First-principles data

At the HSE06 ΔSCF on r2SCAN+rVV10 geometries level, a surface O atom (bonded to Al, and to Hf of the adsorbate; level with the adsorbate-free surface's top heavy atom) beside the adsorbed product of the step O-H* + Hf(NEtMe)4 → O-Hf(NEtMe)3* + HNEtMe on hydroxylated α-Al2O3(0001), with 5.1 terminal OH and 5.1 bridging OH per nm² (coverage 0.73 per nm²) (remark: its lab check passed, but had no case like this; the product may have lower forms) shows an O 1s core-level binding energy (CLBE, from the surface's pre-adsorption vacuum level, aligned to one measured peak) of 534.94 eV and an O 1s binding energy shift relative to the substrate peak of -1.54 eV.
According to HSE06 ΔSCF on r2SCAN+rVV10 geometries, an O atom (bonded to O and 2 Hf of the surface) of adsorbed atomic O on amorphous HfO2 with a surface fluorine density of 6.7 nm⁻² (coverage 0.84 × 10¹⁴ cm⁻²) (remark: its lab check passed, but had no case like this; one small patch, and a learned potential made the glass; the surface is metastable, as it has a lower form; a bond of the surface opens; less sure, as electrons probably drifted into a level that the hole pulls down) has an O 1s core-level binding energy (CLBE, from the surface's pre-adsorption vacuum level, aligned to one measured peak) of 537.80 eV and an O 1s binding energy shift relative to the substrate peak of 2.17 eV.